## ScTeSe [Cmcm, orthorhombic], (010)-oriented surface, t_film = 14.5 Å
r2SCAN+rVV10 results
work function: 6.4 eV

## Mg2Rh [I4/mmm], (110) surface, 11.2 Å film
DFT-r2SCAN results
work function: 4.1 eV

## VPd3 [P63/mmc, hexagonal], (0001)-oriented surface, t_film = 6.6 Å
DFT-HSE06 results
remark: doubtful: the cells may be in different spin or electronic states, so their differences needn't come from the stated change
work function: 4.6 eV

## SrIr2CuGa4 [R-3m, rhombohedral], (11-20)-oriented surface, t_film = 10.6 Å
DFT-PBEsol results
work function: 4.1 eV

## Ir3Ge [I4/mcm, tetragonal], (101)-oriented surface, t_film = 8.8 Å
TM results
work function: 5.0 eV

## Ag4Al3 [R-3m, rhombohedral], (11-20)-oriented surface, t_film = 4.3 Å
DFT-PBEsol results
work function: 4.4 eV

## MnNi4Ge [C2/m, monoclinic], (100)-oriented surface, t_film = 7.5 Å
HSEsol results
remark: doubtful
work function: 4.0 eV

## Sc4FeCo3 [I4/mmm, tetragonal], (100)-oriented surface, t_film = 6.5 Å
DFT-HSE06 results
work function: 4.1 eV

## Ti5WGe2Si2 [Cmmm, orthorhombic], (100)-oriented surface, t_film = 7.1 Å
DFT-r2SCAN results
work function: 3.9 eV

## HfZrC [P3m1, trigonal], (11-20)-oriented surface, t_film = 8.2 Å
r2SCAN+SOC results
work function: 3.2 eV

## Zr6Mn7 [R-3m, rhombohedral], (10-11)-oriented surface, t_film = 8.4 Å
DFT-PBEsol results
remark: doubtful: the cells may be in different spin or electronic states, so their differences needn't come from the stated change
work function: 3.5 eV

## Ta2BSe2 [R-3m, rhombohedral], 2D sheet, 3 monolayers
r2SCAN+D3(BJ) results
work function: 5.3 eV

## FeNb2O6 [C2/m, monoclinic], (010)-oriented surface, t_film = 7.5 Å
DFT-PBEsol results
work function: 3.8 eV

## Ca3YZr2N6 [C2/m, monoclinic], (010)-oriented surface, t_film = 15.1 Å
DFT-HSE06 results
work function: 4.1 eV

## AgSO4 [I-4], (100) surface, 5.9 Å film
DFT (LDA) results
work function: 7.5 eV

## TiNb2Si2 [P4/mbm, tetragonal], (101)-oriented surface, t_film = 9.2 Å
DFT-PBEsol results
work function: 3.9 eV

## Fe3PtNi2 [Pmma, orthorhombic], (100)-oriented surface, t_film = 5.5 Å
BEEF-vdW results
work function: 5.0 eV

## ZrS3, Cl on the S site (3-fold site) in a sheet, 4.17% Cl substitution
DFT-r2SCAN results
remark: doubtful
work function: 5.9 eV

## Sc6RuCo [I4/mmm, tetragonal], (100)-oriented surface, t_film = 11.1 Å
DFT-PBEsol results
work function: 3.5 eV

## YMnFeGe2 [I-4m2], (100) surface, 3.9 Å film
DFT-HSE06 results
work function: 4.2 eV

## Ti3GeC [Cmcm, orthorhombic], (110)-oriented surface, t_film = 12.1 Å
DFT-r2SCAN results
work function: 3.5 eV

## MgZrSb, (001)-oriented film, ca. 7 Å thick, in the ordered crystal's own setting, outermost Mg sites occupied by Lu
DFT-HSE06 results
work function: 2.8 eV

## CaNiSi3 [I4mm], (100) surface, 6.1 Å film
DFT-r2SCAN results
work function: 4.1 eV

## Ti2NbPd8 [C2/m, monoclinic], (001)-oriented surface, t_film = 6.0 Å
DFT-r2SCAN results
work function: 4.1 eV